La4Fe2AlGaC2 (I4/mmm) was studied in r²SCAN, where its density of states within about 0.4 eV of the Fermi level equals 0.738 states/eV per atom, its spin polarisation near the Fermi level equals -1.99 %, its shear modulus (Hill average) equals 34.84 GPa, its Young's modulus (Hill average) equals 86.37 GPa, its largest spin moment on one atom equals 2.040 μB and its Poisson's ratio (Hill average) equals 0.239.

Within TASK, As substituting for S (next to 3 Cu and 1 Ge) in Cu2GeS3 (Imm2) (1 in 15) is found to have a density of states within about 0.4 eV of the Fermi level of 0.182 states/eV per atom.

LaAg2Zn (R-3m) was studied in vdW-DF-cx, where its density of states within about 0.4 eV of the Fermi level equals 0.663 states/eV per atom.

LaAuCuPt (Cmc21) was studied in r²SCAN, where its density of states within about 0.4 eV of the Fermi level equals 0.364 states/eV per atom and its energy of mixing from LaAuCu2 and LaAuPt2 in the Cmcm structure equals -103.6 meV/atom.

L12 Ni3Ge was studied in r²SCAN+rVV10 (remark: doubtful: the average over energy may be far from the value at the Fermi level itself, and can even change the other way), where its density of states within about 0.4 eV of the Fermi level equals 0.641 states/eV per atom.

A Ti-for-Zr substitution (site 2 of 2) in ScHfZr2 (Pnma) (1 of 16 replaced) was studied in r²SCAN+rVV10+SOC, where its density of states within about 0.4 eV of the Fermi level equals 0.941 states/eV per atom.

Within HSE, Fe substituting for Pd in A15 V3Pd (Pm-3n) (25% Fe) is found to have a density of states within about 0.4 eV of the Fermi level of 0.675 states/eV per atom.

Within GFN1-xTB (tight binding), a Bi-for-Mo substitution (site 2 of 2) in ZrMo3S8 (P-6m2) (1 of 9 replaced) is found to have a density of states within about 0.4 eV of the Fermi level of 0.202 states/eV per atom.

A Mg-for-Ag substitution (4-fold site) in BaAg2BiP (P4/nmm) (1 of 16 replaced) was studied in r²SCAN+SOC, where its density of states within about 0.4 eV of the Fermi level equals 0.218 states/eV per atom.

A neutral Pd interstitial in Pd6S (P-31c) (42-atom cell) was studied in r²SCAN, where its density of states within about 0.4 eV of the Fermi level equals 0.613 states/eV per atom.

A neutral Ag-on-In antisite in MnAgIn2Se4 (I-42m) (32-atom cell) was studied in r²SCAN+rVV10, where its density of states within about 0.4 eV of the Fermi level equals 0.194 states/eV per atom, its spin polarisation near the Fermi level equals -25.41 %, its net spin moment of the cell equals 19.3 μB and its largest spin moment on one atom equals 4.378 μB.

A neutral C vacancy defect (next to 6 Nb) in ordered HfTa0.5Nb1.5C3 (P-3m1) (48-site supercell) was studied in vdW-DF3-opt2, where its density of states within about 0.4 eV of the Fermi level equals 0.314 states/eV per atom.